Calculated properties

Y3Ag3Si2Ge (10-10) in P-62m, #189, thickness t = 12.1 Å; vdW-DF (remark: doubtful: it includes the strain energy of another functional's geometry); surface energy: 1.4 J m-2
VAu3 (110) in P4/nmm, #129, thickness t = 6.6 Å; r²SCAN (remark: doubtful); DOS within ~0.2 eV of E_F: 0.485 states/eV per atom; spin polarization P close to the Fermi level: 3.35 %; highest spin moment of any atom: 2.159 μB
Ga3P2As in P63mc, #186, point defect Cd_{Ga} (next to 1 As and 3 P), 1-in-24 replacement; PBEsol+D3 (remark: doubtful: the moment doesn't fit the electron count, so bands are partly filled on this k-mesh); total spin magnetic moment of the cell: 0.538 μB; highest spin moment of any atom: 0.072 μB
KAuSe in Cmcm, (010) surface, 8.1 Å film; HSEsol; ionization energy: 5.1 eV
CsBa2Nb3O10 in P4/mmm, neutral Ba vacancy, 32-atom cell; SCAN; total spin magnetic moment of the cell: 2 μB; highest spin moment of any atom: 0.513 μB
B20 MnSi in P213; N12; total magnetic moment per atom: 0.4 μ_B/atom [expt.: saturation moment per atom = 0.2 μB (magnetization measurement)]
BaC2 (010) in C2/c, #15, thickness t = 7.1 Å; HSE (remark: doubtful: the cells may differ in a second way, such as a distortion that only some of them made, so their differences needn't come from the stated change); E_vac − E_CBM: 1.6 eV
V8Zn in I4/mmm, neutral B interstitial, 27-atom cell, Zn-rich; MACE-MPA-0 (machine-learned potential); formation energy E_f: 0.8 eV
Co2HfSi2 in I4/mmm, #139, point defect Cu_{Co}, 1-in-10 replacement; HSE; DOS within ~0.4 eV of E_F: 0.325 states/eV per atom
Rb2KNbO4 in I-42m, #121, point defect Ca_{K}, 1-in-4 replacement; OFR2; substitution energy E_sub: 0.0 eV
stannite Cu2ZnGeS4 in I-42m, Se substituting for Cu, 1 in 8; N12; calculated widest band gap in the vicinity of the Fermi level: 0.357 eV; calculated energy of the lowest unoccupied state relative to the highest occupied state: 0.000 eV [expt.: undoped Cu2ZnGeS4 (stannite, I-42m): band gap = 2.25 eV (300 K, direct)]
Ca2Ru3O8 in P1, #1, point defect F_{O} (site 7 of 8), 1-in-16 replacement; r²SCAN+rVV10 (remark: doubtful: it includes the strain energy of another functional's geometry); substitution energy E_sub: -0.9 eV
Ba2CaB2S6 in C2/m, #12; GGA-PBEsol; calculated energy gap: 2.0 eV
V6WSi in Pm-3, #200; HSE; DOS within ~0.4 eV of E_F: 0.574 states/eV per atom
ordered Ti5Ge1.5Si1.5 in P-62m, #189; TM; DOS within ~0.4 eV of E_F: 0.710 states/eV per atom
CuAlSTe (010) in Cc, #9, thickness t = 15.9 Å; HSE; calculated energy gap: 2.1 eV
Ga4AsSb3 in Cm, Al substituting for Ga (site 2 of 6), 3.12% Al; DFT-LDA; calculated energy of the lowest unoccupied state relative to the highest occupied state: 0.074 eV
TaPd in P4/nmm, #129, point defect Mg_{Pd}, 1-in-16 replacement; HISS; DOS within ~0.4 eV of E_F: 0.399 states/eV per atom
TiTaNb2Co8 in P-4m2, #115, point defect W_{Nb}, 1-in-4 replacement; DFT-LDA (remark: doubtful); total spin magnetic moment of the cell: 0.009 μB
Zr3SSe5 in P31m, #157, two-dimensional (2D) nanosheet, 1L; r²SCAN+rVV10; E_vac − E_CBM: 5.2 eV
SnSiTe3 in C2/m, #12; GGA-PBEsol; a: 20.49 Å; unit-cell parameter b: 4.149 Å; unit cell dimension c: 7.719 Å; calculated density: 5.396 g/cm^3; average nearest-neighbor distance: 2.693 Å; cell angle beta (conventional cell): 96.67 deg
pseudo-hollandite TlCr5S8, neutral point defect V_{Cr} (site 1 of 3), 28 atoms per supercell; PBEsol+DMFT (remark: not the ground state); highest long-lived on-site d-electron moment in the paramagnetic (PM) phase: 3.025 μB; max. instantaneous d moment: 3.268 μB
kotulskite (PdTe), (10-10) facet, thickness t = 7.2 Å; GGA-PBEsol; surface energy: 0.5 J m-2
In6AsSb5 in P1, #1, point defect Ga_{In} (site 3 of 6), 1-in-18 replacement; GGA-PBEsol; substitution energy E_sub: -0.1 eV
In3Ga3P2As4 in P3m1, #156, point defect Hg_{In} (next to 4 P), 1-in-9 replacement; r²SCAN+D3(BJ) (remark: doubtful: it includes the strain energy of another functional's geometry); substitution energy E_sub: 1.6 eV
V6Ge2P in P31m, #157, neutral point defect Ge_{V} (13-fold site), 27 atoms per supercell; HSE; DOS within ~0.4 eV of E_F: 0.560 states/eV per atom
Cr8Ru (110) in I4/mmm, #139, thickness t = 18.1 Å; HSE12 (remark: doubtful: it includes the strain energy of another functional's geometry); surface energy: 4.2 J m-2
Sc4PtAu3 in Pmmm, #47, neutral point defect Au_{Sc} (next to 6 Au, 2 Pt and 6 Sc), 32-atom cell, μ_i = μ_i(pure element); r²SCAN+SOC (remark: doubtful: it includes the strain energy of another functional's geometry); formation energy E_f: 0.2 eV
MgTiZn6 in P4/mmm, #123, neutral point defect Mg_{Ti}, 32-atom cell, μ_i = μ_i(pure element); HSE (remark: doubtful: it includes the strain energy of another functional's geometry); formation energy E_f: 0.4 eV
TiNb2Mo3 in Amm2, (010) surface, 6.8 Å film; GGA-PBEsol; surface energy: 2.7 J m-2
HoRu2Si2 (100) in I4/mmm, #139, thickness t = 4.1 Å; optPBE-vdW; workfunction: 4.4 eV
Ba12AlZn2 in I4/m, #87; PET-OMAD-S (machine-learned potential); G_VRH: 6.77 GPa; VRH-averaged elastic modulus E: 16.45 GPa; C11: 14.90 GPa; C12: 7.65 GPa; C13: 4.20 GPa; C33: 25.81 GPa